Simulation summary

HSE06//r2SCAN+rVV10 predicts that the reaction HF(g) → HF(surface, split or whole) on α-quartz SiO2(10-10) with 7.6 vicinal silanols per nm², after adsorbing 6.1 HF per nm² (1.31 nm² cell) (remark: not checked against measurements) has a mean energy of reaction for building up this coverage from zero of -0.67 eV and a mean reaction energy between 4.6 nm⁻² and this coverage of -0.58 eV. HSE06 hybrid DFT predicts that Rh_{Ga} in β-gallium sesquioxide in No. 12 (charge +2, spin 1, on the Ga site with 6 O at a mean 2.00 Å, about Cs symmetry, nucleus: O with 1 Rh at 1.91 Å and 2 Ga at 1.91 to 2.05 Å, 1.91 Å from the atom with the most spin, mean of 2 alike) has a PAW-sphere p spin population of the atom of 0.207 electrons. TASK on r2SCAN+rVV10 geometries gives a shorted FeCAP made of (001)-oriented Pca21 HfO2 and Rh(111) electrodes (8 cation planes thick, fcc Rh strained to fit the film, abrupt single-domain model, polarization counted from cubic fluorite) (remark: not checked against measurements; the electrode is strained by up to 5.8%) an out-of-plane electric field E_film (negative if opposed to the polarization P) of 4.4 MV/cm. LAK ΔSCF on r2SCAN geometries gives an In atom (neighbours O at 2.09, 2.23, 2.24, 2.34 and 2.58 Å; H at 1.83 Å; nearest metal In at 3.19 Å; 1.83 Å from the defect) at an O vacancy with one H 3.3 Å away (charge -1; as H on metal; the missing O was bonded to 3 In; the metals nearest to the vacant site are In at 1.4 Å, In at 1.9 Å, In at 2.3 Å, In at 3.1 Å and In at 3.8 Å) in amorphous In2O3 (remark: not checked against measurements; a learned potential made the glass; metals trap two of the electrons, and in HSE06 such forms are almost never as stable as charge +1; without the cell's charged background, about 0.2 eV higher per unit of positive charge) an In 3d binding energy relative to the average for indium in the defect-free film of 0.17 eV. HSE06 hybrid DFT gives Cr_{Ge} in triclinic Ge4Se3S in No. 2 (an ordered alloy, on the 2i site with 1 S + 2 Se neighbours at a mean 2.53 Å) (remark: this method missed its lab check) an upper limit of the stable charge-state range of 0.00 e and a lowest stable net charge of -1 e. RPBE//r2SCAN+rVV10 gives the etch step (*Si)2SiF2 + Br(g) → (*Si)SiBrF2 + *Si• (Br• breaking the Si-Si back bond; once the site has reacted with 1 F2) on Si(100) 2×1 with both atoms of every dimer bearing one F (1.18 nm² cell) (remark: not checked against measurements; the path was followed in a higher electronic state; without the halogen atom's spin-orbit coupling) an energy of the product relative to the separated reactants of -0.87 eV. optB88-vdW//rev-vdW-DF2 gives the surface reaction CHCH2NH2_ads → CCH2NH2_ads + H_ads on CoSi2(110), Co/Si termination (remark: not checked against measurements) a ΔE of reaction with adsorbates at infinite separation of 0.82 eV. r2SCAN meta-GGA predicts that Pt solute atom at the [1-10]-axis Σ3 symmetric tilt CSL boundary on the (111) plane of bcc Mo (one solute atom per 0.69 nm²) (remark: only its sign was checked against measurements) has a free-surface minus interface segregation energy per solute atom (Rice-Wang, negative = embrittling), with the most stable site on either fracture surface of 0.11 eV and a change in work of separation per unit area (solute at its most stable site on either fracture surface) of 0.03 J/m². RPBE//rev-vdW-DF2 gives the reaction of 1,3-cyclohexadiene (chd*) to cyclo[CH2CHCHCHCHCH]* + H* on CH2CHCH2-covered Ru(0001) with 2.9 CH2CHCH2 per nm² (1.02 nm² cell, chd: 1,3-cyclohexadiene) (remark: any barrier to entering the layer is left out) an E_a,app (from the gas-phase reactant) of 1.02 eV. harmonic transition-state theory on optB88-vdW//rev-vdW-DF2 predicts that the reaction Pt(CH3)3(Cp)* + O* → Pt(cyclo[CCHCHCHCH])(CH3)3* + OH* on Pt(111) (remark: the same calculation in rev-vdW-DF2 missed its lab check on barriers; an adsorbate's ring lies on the surface, and has nearly left its metal; a pose with a barely broken bond is lower) has a log10(k_rev/s⁻¹) at 300 °C, per site at unit coverages of -5.5. r2SCAN meta-GGA gives an As vacancy near the interface of pseudomorphic In0.5Ga0.5As on InP(001) (0.8 Å into the In0.5Ga0.5As from interface 1, at a site bonded to 1 Ga + 3 In, Fermi level at the VBM of In0.5Ga0.5As, against grey As) (remark: one site in one model; not converged with the cell's size; not checked against measurements) a formation energy of the -2 charge state of 3.98 eV and a formation energy of the -3 charge state of 4.93 eV. r2SCAN meta-GGA gives a Ga atom (with a share of the trapped electrons; neighbours O at 1.85, 1.94 and 1.99 Å; nearest metal Ga at 2.38 Å; 2.45 Å from the defect) at interstitial H (charge -1; as a hydroxyl; nearest metals Ga at 2.4 Å, Zn at 2.5 Å, Ga at 2.7 Å, Zn at 2.8 Å and Ga at 2.9 Å) in amorphous Ga-Zn oxide (Ga:Zn = 2:1) (remark: such values missed their lab check; a learned potential made the glass; metals trap two of the electrons; includes a lasting rearrangement of the glass; the sign means little, as η is near 1) a ⁷¹Ga NMR quadrupolar coupling parameter C_Q of -29.1 MHz and an EFG tensor asymmetry of 0.91.